Computed values

crystal, case, theory, remark, harmonic wavenumber [cm⁻¹], vibrational wavenumber in the harmonic approximation with hydrogen exchanged for deuterium [cm⁻¹]
otherwise H-passivated (110) surface of Si, "band of the Ge-Si stretch of SiH2 bonded to Cl and Ge (mixed with the motion of the slab's own bonds; one mode per cell) at the reacting site after the step SiH2Cl2(g) → SiH2Cl* + Cl* (at two bonded surface atoms (bare Ge and bare Ge)), 1.3 nm² cell", r²SCAN+rVV10, "the product may have lower forms; less sure, as it couples to atoms that were held", 338, 326